Calculated properties

1. diamond cubic Si, (Hᵢ–Feᵢ) defect complex, total magnetic moment 2 μB for q = +1 and 3 μB for q = 0, metastable configuration at q = +1: r2SCAN meta-GGA (remark: the spin is unsure; such values missed their lab check) emission width at 0 K (electron capture at charge +1) 0.10 eV
2. Ru cluster with 5 atoms on Ta(110), energetically preferred 3D or upright adsorption geometry: r2SCAN+rVV10 shortest Ru-Ru distance within the cluster 2.45 Å, shortest distance to a surface Ta atom 2.45 Å, net Bader charge on the cluster -2.85 e, net Hirshfeld spin moment on the cluster 4.6 μB, adhesion energy against the free cluster frozen in this shape (positive if bound) 18.43 eV
3. Ir(CH₂CHCH₂)* on Al/Ir-terminated IrAl(110): optB88-vdW//rev-vdW-DF2 (remark: the same calculation in rev-vdW-DF2 missed its lab check) formation energy (against Ir(s), CH4(g) and H2(g)) 2.96 eV
4. Hf-doped rutile TiO₂ (1 Hf replacing Ti in 8 formula units), pseudomorphic (110) layer, equibiaxial strain -2%, crystal symmetry C2/m: DFT-LDA (remark: not checked against measurements; for one orientation of the dopants) strain energy relative to the stress-free cell 45.3 meV per formula unit, mean in-plane stress (positive if tensile) -12.8 GPa
5. otherwise clean germanium(001)-2×1, strained by −3.0% in-plane, reaction Cl* + H* → HCl(g) (recombinative desorption) at neighbouring atoms of two dimers in one row (Ge-Cl and Ge-H), 2.41 nm² supercell: r2SCAN+rVV10 (remark: not checked against measurements; a state with two lone dangling bonds may have a lower, spin-polarized form) reaction energy (to the separated products) 1.72 eV, reaction energy (to the adsorbed products, before desorption) 1.29 eV, desorption energy of the gaseous product 0.43 eV
6. gas-phase dissociative ionization e⁻ + GaMeCl2 → GaMeCl⁺ + Cl + 2 e⁻: CCSD(T)//ωB97X-D3(BJ) (remark: not checked against measurements) thermochemical threshold energy at 0 K 11.40 eV
7. gaseous Cd(OH), name: hydroxocadmium: r2SCAN-D4//ωB97X-D3(BJ) (remark: not checked against measurements) vertical ionization energy 8.50 eV, adiabatic ionization energy 8.46 eV, vertical electron affinity 1.53 eV, adiabatic electron affinity 1.65 eV, anion vertical detachment energy 1.76 eV
8. gaseous BH(NH3), name: amminehydridoboron: B2GP-PLYP-D3(BJ)//ωB97X-D3(BJ) (remark: not checked against measurements; a ground state's spin is unsure; the ion is at best metastable; a dipole-bound anion wouldn't show in this basis) adiabatic electron affinity (the anion is in loosely held pieces) -0.21 eV
9. NH₂ overlayer on θ-CuAl₂(001) with Al termination, supercell area of 1.46 nm²: r2SCAN+rVV10//rev-vdW-DF2 (remark: not checked against measurements; the surface itself rearranges; at best metastable in rev-vdW-DF2; lies above a mixture of thinner and denser layers in rev-vdW-DF2; may be far too high, as forms that rebuild the surface were set aside) mean formation energy per adsorbate (12.3 per nm², against NH3(g) and H2(g)) -0.81 eV, mean formation energy per adsorbate (13.7 per nm², against NH3(g) and H2(g)) -0.70 eV
10. OsSi in Pm-3m, r2SCAN structure: DFT (PBEsol) ballistic conductance per area (across the (001) plane) 0.455 ×10¹⁵ S/m², ballistic conductance per area (across the (110) plane) 0.484 ×10¹⁵ S/m², ballistic conductance per area (across the (111) plane) 0.500 ×10¹⁵ S/m²
11. Si-O bond-breaking step in wet etching of SiO₂ (modeled by the Si(OSiH₃)₃-OH cluster) by liquid water, +3 explicit H2O, pure H2O, associative: ωB97M-V/SMD//B3LYP-D4 (remark: this method missed its lab check) electronic energy of the third intermediate relative to the separated reactants (adduct) -11.7 kJ/mol, electronic energy of the fourth transition state relative to the separated reactants (Si-O breaks) -4.2 kJ/mol, electronic energy of the product complex relative to the separated reactants -36.3 kJ/mol
12. Ru–Rh pair (neutral atoms, isolated), zero of energy at infinitely separated atoms, lowest electronic state obtained: scalar-relativistic ωB97M-V (remark: not checked against measurements) interaction energy (0.7 Å apart) 945.6 eV, interaction energy (0.8 Å apart) 544.1 eV, interaction energy (0.9 Å apart) 316.9 eV, interaction energy (1 Å apart) 188.0 eV, interaction energy (1.1 Å apart) 112.2 eV, interaction energy (1.2 Å apart) 66.52 eV
13. ZnO with 33.3% cation-site Be doping in the layered-hexagonal (h-BN-type) phase, layers held planar, σ = 0, single SQS configuration, Zn₃₂Be₁₆O₄₈: HSE06 on r2SCAN+rVV10 geometries (remark: not checked against measurements) highest filled level relative to the wurtzite phase's (aligned at the anions) 0.02 eV, lowest empty level relative to the wurtzite phase's (aligned at the anions) -0.04 eV
14. dissociation of adsorbed CH₃CH into adsorbed CH₃C and H on Mo(110): harmonic transition-state theory on optB88-vdW//rev-vdW-DF2 (remark: the same calculation in rev-vdW-DF2 missed its lab check on barriers) log10 of the forward rate constant in s⁻¹ (200 °C) 12.6, log10 of the forward rate constant in s⁻¹ (300 °C) 12.9, log10 of the forward rate constant in s⁻¹ (400 °C) 13.1, log10 of the backward rate constant in s⁻¹ (300 °C, per site at unit coverages) 4.8
15. TiSi in Pnma, (111) slab, outer planes as cut: Ti/Si/Ti/Si at depths of 0.0/0.3/0.4/1.0 Å, axes: 6.5 × 3.6 × 5.0 Å: rev-vdW-DF2 (remark: not checked against measurements) work function 3.95 eV
16. stack of amorphous Al₂O₃ between TaN(001) electrodes with 4.8 extra O atoms/nm²: LAK (remark: one small model of the interface) number of Bader electrons gained by the electrode per interface area -5.55 per nm²
17. vitreous Hf₂Si₂O₅N₂, reaction Hf-O + H2O → Hf-OH + H-O of one molecule with one Hf-O bond, one typical scissile bond (2.11 Å), attack at Hf bearing 4 O and 2 N, leaving-group O attached to 1 Si and 2 Hf at 97° and 100° to the scissile bond: transition-state theory on r2SCAN+rVV10 (remark: not checked against measurements; a learned potential made the glass; other bonds change too; may be several orders of magnitude too high; the search is unsure in glasses with a metal; rough, as the saddle's unstable mode wasn't resolved; the attacked bond doesn't fully break; a higher saddle may lie on the way; no tunnelling or back reaction) log10 of the rate per bond in s⁻¹ (in equilibrium with the gas at 1 bar, 25 °C) -16.9
18. Heusler YPd₂Pb, crystal structure from r2SCAN: LAK (remark: the lattice has imaginary phonons at 295 K in one or more functionals) ballistic conductance per area (across the (001) plane) 0.557 ×10¹⁵ S/m², ballistic conductance per area (across the (110) plane) 0.552 ×10¹⁵ S/m², ballistic conductance per area (across the (111) plane) 0.565 ×10¹⁵ S/m²
19. wurtzite AlN, (Hᵢ–B_Al) defect complex, charge +1, Cs symmetry, atom: the defect's H, with 1 N as neighbours: r2SCAN meta-GGA single-atom (Einstein) wavenumber (stiffest axis, with all other atoms held) 3427 cm-1, single-atom (Einstein) wavenumber (middle axis, with all other atoms held) 669 cm-1, single-atom (Einstein) wavenumber (softest axis, with all other atoms held) 598 cm-1
20. H₂O₂-mediated oxidation of the silicon model compound Si(SiH₃)₂(OH)–H at the Si–H bond in aqueous solution, 3 additional explicit water molecules, 1 M etchant, stepwise oxidation: DLPNO-CCSD(T)/CBS//B3LYP-D4 plus ωB97M-V/SMD solvation (remark: this method missed its lab check) Gibbs energy of the reactant complex relative to the separated reactants (25 °C) 27.7 kJ/mol, Gibbs energy of the first transition state relative to the separated reactants (Si-O forms and 3 H transfers, 25 °C) 97.2 kJ/mol, Gibbs energy of the intermediate relative to the separated reactants (adduct, 25 °C) 36.2 kJ/mol, Gibbs energy of the second transition state relative to the separated reactants (H-O forms, Si-H breaks, O-O breaks and 2 H transfers, 25 °C) 126.4 kJ/mol, Gibbs energy of the product complex relative to the separated reactants (25 °C) -425.8 kJ/mol
21. Hf₀.₅Zr₀.₅O₂ (polar orthorhombic, No. 29) doped with Y and Ta on 6.25% and 6.25% of the cation sites respectively, (001) epitaxial film, +2% biaxial strain, alloy modeled by one Hf₁₄Zr₁₄Y₂Ta₂O₆₄ SQS: DFT (PBEsol) (remark: not checked against measurements) lattice constant a 5.352 Å, lattice constant b 5.145 Å, lattice constant c 5.007 Å
22. clean GaN(000-1)-2×2 with Ga adatoms, reaction C3H8(g) → CH(CH3)2* + H* (dissociative adsorption; CH(CH3)2 goes to the Ga adatom and H to the N rest atom) at an adatom and the nearest rest atom (bare Ga and bare N), 1.05 nm² cell: transition-state theory on RPBE//r2SCAN+rVV10 (remark: r2SCAN+rVV10 missed its lab check on barriers) log10 of the rate of crossing the barrier in s⁻¹ (from the gas at 1 Torr, per free site, 700 °C) -5.7, log10 of the rate of crossing the barrier in s⁻¹ (from the gas at 1 Torr, per free site, 900 °C) -4.3, log10 of the rate of crossing the barrier in s⁻¹ (from the gas at 1 Torr, per free site, 1100 °C) -3.3
23. single Sc atom on free-standing graphene with a C monovacancy whose 3 edge atoms are substituted by N: HSE06+rVV10 on r2SCAN+rVV10 geometries (remark: not checked against measurements; the saddle is unconfirmed; an electronic state is unsure; leaving the opening costs more) barrier to pass through the sheet from where it lands 2.72 eV
24. GaFBr → GaF + Br (gas phase): PBE0-D3(BJ)//ωB97X-D3(BJ) (remark: not checked against measurements) bond dissociation energy at 0 K 1.45 eV
25. gas-phase oxidative addition Ru(Me-amd)2(CO) + HCl → RuH(Me-amd)2Cl(CO), Me-amd: N,N'-dimethylacetamidinate: transition-state theory with Eckart tunneling on ωB97M-V//ωB97X-D3(BJ) (remark: this method missed its lab check on rates; part of the path wasn't followed, so the barrier may be higher; one step's saddle wasn't found in DFT; overstated, as the saddle lies below the reactants; may be far slower at low pressure) log10 of the rate constant in cm³ molecule⁻¹ s⁻¹ (100 °C, high-pressure limit) -10.5, log10 of the rate constant in cm³ molecule⁻¹ s⁻¹ (200 °C, high-pressure limit) -11.0, log10 of the rate constant in cm³ molecule⁻¹ s⁻¹ (300 °C, high-pressure limit) -11.3, log10 of the rate constant in cm³ molecule⁻¹ s⁻¹ (400 °C, high-pressure limit) -11.5
26. polar orthorhombic (Pca21) ZrO2 with Sc on 6.25% of the cation sites and compensating vacancies on 1.56% of the O sites, stress-free, one quasi-random Zr30Sc2O63 cell: HSE06 hybrid DFT (remark: not checked against measurements) mean optical permittivity 4.63
27. hydrogenated amorphous silicon carbonitride (SiCN:H) with 39% H (modelled as Si36N22C28H54), reaction Si-N + H2O → Si-OH + H-N of one molecule with one Si-N bond, at one 1.77 Å bond picked for a low transition state, with the attacked Si bonded to 2 N and 2 C, and the leaving N to 1 H and 2 Si at angles of 116° and 118° to the bond: rev-vdW-DF2 on r2SCAN+rVV10 geometries (remark: the same calculation in r2SCAN+rVV10 missed its lab check on reaction energies; the glass is a bond-switching model) reaction energy (from the free gas and the empty glass, negative if favourable) -0.86 eV
28. aqueous equilibrium [MnCl3(H2O)2]⁻ ⇌ [MnCl3(OH)]²⁻ + H2O + H⁺: ωB97M-V/C-PCM//B3LYP-D4 with no outer waters and a literature proton hydration energy (remark: the same calculation in ωB97M-V/SMD missed its lab check) pKa at 25 °C 11.2
29. adsorbed CH₃CH(CH₃)N on Ni–Si-terminated NiSi(010) (lattice constants ordered b < a < c): rev-vdW-DF2 shortest bond from adsorbate N to surface Si 1.82 Å, shortest bond from adsorbate N to surface Ni 2.28 Å, longest C-C bond length within the adsorbate 1.53 Å, C-N bond length within the adsorbate 1.50 Å
30. amorphous In-Ga-Zn-O (In:Ga:Zn = 3:2:1), In atom (bonded to 5 O; to 6 O without the defect; 2.49 Å from the defect) at interstitial H (charge -1; as H on metal; nearest metals Ga at 1.6 Å, In at 2.5 Å, In at 2.7 Å, Ga at 3.2 Å and Ga at 3.3 Å): r2SCAN meta-GGA (remark: such values missed their lab check, which had only other elements; a learned potential made the glass; usually not the lowest form at this charge; includes a lasting rearrangement of the glass) quadrupole coupling C_Q of ¹¹⁵In 176 MHz, field-gradient asymmetry η 0.24
31. Si3N4, recoiling Si atom, β-Si3N4 structure, bonded to 4 N, 182-atom cell at 0 K, kicked along [-0.23 -0.31 0.54 1], 41° from pointing at a bonded neighbour, on a line that passes 0.8 Å from the N atom 3.8 Å ahead, one trajectory after a recoil of 56.3 eV: PBEsol on r2SCAN geometries (remark: not checked against measurements; run without spin, though a magnetic state lies lower) energy stored in the relaxed damage 13.84 eV
32. HfSiO₄ in I4₁/amd, V_Hf center, charge +1, spin 1/2, about C1 symmetry, nucleus: Hf with 8 O at 2.05 to 2.38 Å, 2.34 Å from the atom with the most spin: HSE06 hybrid DFT (remark: the state is in doubt) net spin on the atom (in its Voronoi cell) -0.010 electrons, net p spin on the atom (in its PAW sphere) -0.001 electrons, net d spin on the atom (in its PAW sphere) -0.009 electrons